Within r2SCAN, palladium replacing gallium (Pd_Ga) in wurtzite gallium nitride (neutral, 3 unpaired electrons) is found to have an on-site IFC of Pd (softest axis) of 11.1 eV/Å², a Pd self-force constant in the principal direction of intermediate stiffness of 11.1 eV/Å² and a largest eigenvalue of the on-site force-constant matrix of Pd of 11.4 eV/Å².
Within r2SCAN+rVV10, the band of the skeletal bend at CH bonded to two C and Ru (mixed with the antisymmetric Ru-C stretch of CH bonded to two C and Ru; the lower in wavenumber of 2 such; 2 modes per cell) at the reacting site after the step N-H* + RuCp2 → N-Ru(C5H5)* + CpH on β-Si3N4(0001) surface terminated with 6.0 NH2 and 6.0 NH per nm² (1.5 nm² cell) (remark: such values missed their lab check in r2SCAN+rVV10; the product may have lower forms) is found to have an intensity-weighted ⟨ν̃_harm⟩ of 584 cm⁻¹ and a harmonic frequency with H replaced by D of 518 cm⁻¹.
Within r2SCAN, substitutional Cu on an Mo site at the coincidence interface between tetragonal MoSi2(110) and Ti(0001) (substituting on the most open Mo site, one solute atom per 0.71 nm², matched at 4:9 surface cells, rotated by 0.1°, Ti strained by 2.8% and 2.5%) (remark: not checked against measurements; an idealized interface, with no sites tried inside the Ti) is found to have a solute segregation energy, referenced to a substitutional site in bulk MoSi2 (negative values favour segregation) of -2.61 eV.
Within ωB97X-D3(BJ), the saddle point for the gas-phase Ru(NH2)2F3 + NH3 → Ru(NH2)3F2 + HF protonolysis reaction (doublet path) is found to have a breaking Ru–F bond length of 2.35 Å, a Mayer bond order of the scissile ruthenium–fluorine bond of 0.30, a breaking H–N bond length of 1.32 Å, a Mayer bond order of the scissile hydrogen–nitrogen bond of 0.41, a Ru-N distance (forming bond) of 1.99 Å and a Mayer bond order between the bond-forming Ru and N atoms of 0.81.